DFT results

- Ga2SnGeS6 (Fdd2): DFT-r2SCAN formation energy -0.59 eV/atom